DFT results

| Formula | Symmetry | System | Method | Remark | Result |
|---|---|---|---|---|---|
| Ba3In2O5Se | P4/mmm | neutral Ba vacancy (12-fold site), 33-atom cell | DFT-PBEsol | - | average displacement of first-nearest-neighbor atoms away from the defect site 0.156 Å; largest host-atom relaxation distance 0.373 Å |
| Y3Ni8Ag | Cm, monoclinic | V_Ni[0] defect (site 3 of 4), 36-atom cell | DFT-HSE06 | - | N(E) within ~0.4 eV of E_F 0.500 states/eV per atom |
| Cd2SnSiAs4 | I-42m | neutral Cu interstitial, 32-atom cell | DFT-r2SCAN | - | largest host-atom relaxation distance 0.178 Å |
| MgScRhPd | - | thin film exposing the (110) face, about 11 Å thick | DFT-r2SCAN | - | computed VBM–CBM gap 0.0 eV |
| (001) Ta2NiSi2 surface | C2/m, monoclinic | 8.0 Å film | TASK | - | vacuum work function 3.7 eV |
| HfV6P4 | P-6m2, hexagonal | Vac_P[0] defect (6-fold site), 33-atom cell, from the pure elements | PET-OMat-S (machine-learned potential) | - | defect formation enthalpy ΔH_f 3.6 eV |
| Ba2Pd6SnSb | C2/m | neutral Ba vacancy, 30-atom cell | DFT-HSE06 | - | N(E) within ~0.4 eV of E_F 0.347 states/eV per atom |
| PtPd5Cu6 | C2/m | Ag substituting for Cu (next to 6 Pd and 2 Pt), 1 in 18 | PET-OMAD-S (machine-learned potential) | - | substitution energy 0.5 eV |
| (100) Cs2TeCl4Br2 surface | I4/mmm, tetragonal | 7.5 Å film | DFT-HSE06 | - | computed VBM–CBM gap 3.4 eV |
| Ti4Ta3MoC6 | P1, triclinic | - | PET-MAD-S 1.6 (machine-learned potential) | - | ΔE_f -0.8 eV/atom |
| In2Ag2Au2BiSb | Amm2, orthorhombic | - | rMS-RPBEl | doubtful: it includes the strain energy of another functional's geometry | ΔE_f -0.1 eV/atom |
| Rb2MnHgCl6 | R-3, rhombohedral | - | DFT-HSE06 | not the ground state | mean atomic volume 28 Å³/atom |
| Ba2Mg2BiSbH2 | P2_1/m, monoclinic | - | WC | - | ΔE_f -0.8 eV/atom |
| (010) ordered Hf0.5Zr0.5N surface | Pmmn, orthorhombic | 9.0 Å film | DFT-r2SCAN | - | vacuum work function 2.0 eV |
| (100) CuIn5 surface | I4/mcm, tetragonal | 3.5 Å film | r2SCAN+SOC | doubtful | N(E) within ~0.2 eV of E_F 0.379 states/eV per atom |
| Zn4SSe3 | P3m1 | (11-20) surface, 3.9 Å film | DFT-HSE06 | - | mean NN distance 2.337 Å; height difference between the highest and lowest nuclei in the film 2.395 Å; minimum atomic pair distance r_min 2.258 Å |
| MgZn2O3 | C222_1, orthorhombic | Cu_Mg defect, 1 in 8 | DFT-PBEsol | - | total spin moment per cell 1 Bohr magnetons; largest local spin magnetic moment μ_spin 0.563 Bohr magnetons |
| ordered GaSc1.5Al0.5N2P | Cm, monoclinic | - | DFT-PBEsol | - | ΔE_f -0.8 eV/atom |
| double perovskite Sr2AlNbO6 | - | - | DFT-r2SCAN | - | computed largest energy gap near the Fermi level 3.506 eV; computed energy of the lowest unoccupied state relative to the highest occupied state 3.506 eV |
| RbKCuAs | Ama2, orthorhombic | - | DFT-r2SCAN | - | shear modulus (VRH average) 8.91 GPa; modulus of elasticity (Hill average) 23.55 GPa; Hill-averaged Poisson ratio 0.321; polycrystalline longitudinal sound velocity 3.024 km/s; speed of sound (shear waves, polycrystal) 1.552 km/s; θ_D from the mean sound velocity 167.5 K |
| Pb2Sn2S3Se | R-3m | Ga substituting for Pb, 1 in 8 | DFT (LDA) | - | computed energy of the lowest unoccupied state relative to the highest occupied state 0.000 eV |
| (110) NiVO4 surface | C2/m, monoclinic | 10.5 Å film | DFT-PBEsol | - | vacuum work function 6.3 eV |
| Pb2Sn2SeTe3 | C2/m | (100) surface, 7.3 Å film | DFT-r2SCAN | - | vacuum work function 4.7 eV |
| ordered MoReS2.5Te1.5 | Pm, monoclinic | - | DFT-r2SCAN | - | N(E) within ~0.4 eV of E_F 0.398 states/eV per atom |